## Nb₈Au(101) surface [I4/mmm, No. 139], slab thickness = 6.4 Å
MS1 results
remark: doubtful: it includes the strain energy of another functional's geometry
surface energy: 2.50 J/m²

## Nb₃S₄ [P6₃/m, No. 176], substitutional Ta impurity at the Nb site (Ta_Nb), 1/12 substitution
DFT-HSE06 results
substitution energy: 0.32 eV

## Ti₅Pt₃ [P6₃/mcm, No. 193], neutral Ti vacancy (V_Ti) (15-fold site), titanium-rich, 32 atoms/cell
PET-OMAD-S (machine-learned potential) results
defect formation energy: 3.04 eV

## Cs2Sb2Al2O7 [P-3m1]
DFT-HSE06 results
lattice constant a: 5.725 Å
lattice constant c: 9.103 Å
density: 4.339 g/cm³
mean distance to the nearest neighbour: 1.997 Å
shortest distance between two atoms: 1.708 Å

## Ni₅In(100) surface [Cmmm, No. 65], slab thickness = 3.6 Å
PBEsol+DMFT results
largest lasting moment of a d shell in the paramagnet: 0.475 μB
largest instantaneous moment of a d shell: 1.025 μB
mass enhancement of the quasiparticles: 3.098

## Li₆Ac₂AsP₃ [Cm, No. 8]
DFT-PBEsol results
hole mass (harmonic mean over directions): 0.389 m_e
shear modulus (Hill average): 41.71 GPa
Young's modulus (Hill average): 99.91 GPa
highest zone-centre vibration of the computed cell: 429.0 cm⁻¹
energy of mixing from Li3AcP2 and Li3AcAs2 in the P-3m1 structure: 2.032 meV/atom
Poisson's ratio (Hill average): 0.198

## Ti2Fe2RhPtAl2 [P-4m2]
PBEsol+DMFT results
largest lasting moment of a d shell in the paramagnet: 0.649 μB
largest instantaneous moment of a d shell: 1.755 μB

## SC16 GaAs, substitutional Ca impurity at the Ga site (Ca_Ga), 1/16 substitution
DFT-r2SCAN results
lattice constant a: 7.006 Å
mean distance from the doped site to its 4 nearest neighbours: 2.832 Å
change in volume per atom: 1.935 %

## K₂NaInBr₄ [P2/m, No. 10], substitutional Pb impurity at the In site (Pb_In), 1/4 substitution
DFT (LDA) results
computed widest gap near the Fermi level: 2.221 eV
computed gap between filled and empty levels: 0.277 eV

## FeAl₃ [P4₂/mnm, No. 136], substitutional Ru impurity at the Fe site (Ru_Fe), 1/8 substitution
DFT-HSE06 results
computed widest gap near the Fermi level: 0.597 eV
computed gap between filled and empty levels: 0.597 eV

## Ni₁₀Sn₃ [P6₃/m, No. 176]
DFT-PBEsol results
energy of formation: -0.16 eV per atom

## Au3In2Sb [Cmcm], (010) surface, 7.4 Å film
DFT-HSE06 results
remark: doubtful
density of states within about 0.2 eV of the Fermi level: 0.391 states/eV per atom

## Y₂Fe₃Al(10-10) surface [P6₃/mmc, No. 194], slab thickness = 13.4 Å
vdW-DF2 results
net moment: 0.79 μB per atom

## CeAgAs₂ [P4/nmm, No. 129], neutral Ce vacancy (V_Ce), 32-atom host supercell
DFT-PBEsol results
mean outward shift of the defect site's first shell of neighbours: -0.043 Å
largest shift of a host atom: 0.122 Å

## MnAl₁₂ [Im-3, No. 204], substitutional W impurity at the Mn site (W_Mn), 1/4 substitution
DFT-r2SCAN results
lattice constant a: 7.448 Å
mean distance from the doped site to its 12 nearest neighbours: 2.703 Å
change in volume per atom: 1.336 %

## LaBi₃In₄O₁₂ [Pm, No. 6]
SevenNet-0 (machine-learned potential) results
volume: 14.3 Å³ per atom

## Na₂CrO₄(100) surface [I-42m, No. 121], slab thickness = 8.3 Å
DFT-r2SCAN results
ionization potential: 7.17 eV

## MgZrPd2 [Fm-3m], (110) surface, 6.9 Å film
DFT-HSE06 results
work function: 3.98 eV

## L12 TiAl₃
r2SCAN+rVV10 results
remark: doubtful: it includes the strain energy of another functional's geometry
energy of formation: -0.42 eV per atom
experiment: TiAl3 (I4/mmm): formation enthalpy = -34 kcal/mol, or -0.369 eV/atom

## NaCuP6O16 [C2/m]
DFT-r2SCAN results
remark: doubtful: the cell and its end members may not have kept one structure
energy of mixing from NaP3O8 and CuP3O8 in the C2/m structure: 14.00 meV/atom

## Mg₂Pb₅S₅Se₂ [Cm, No. 8], neutral Se vacancy (V_Se) (next to 6 Mg), 42-atom host supercell
DFT-HSE06 results
computed widest gap near the Fermi level: 0.312 eV
computed gap between filled and empty levels: 0.000 eV

## Ga₃PtAg₁₂ [Im-3m, No. 229]
DFT-PBEsol results
volume: 16.3 Å³ per atom

## Y₂Pt₆Si(0001) surface [R-3m, No. 166], slab thickness = 11.5 Å
AM05 results
work function: 4.82 eV

## InAl₃PAs₃(11-20) surface [P3m1, No. 156], slab thickness = 4.0 Å
DFT-r2SCAN results
surface energy: 0.60 J/m²